| crystal | symmetry | system | method | result |
|---|---|---|---|---|
| MoWC | P3m1 | -4.5% [1-100] uniaxial strain, lateral dimensions fixed | DFT-LDA | density of states within about 0.2 eV of the Fermi energy 0.468 states/eV per atom; mean Fermi speed 6.736 10⁵ m/s |
| VScAs3I3 | Pm | - | PBE+D3(BJ) | density of states within about 0.2 eV of the Fermi energy 0.465 states/eV per atom; spin polarization ratio near the Fermi energy 67.45 %; maximum site-projected spin moment 2.019 μB |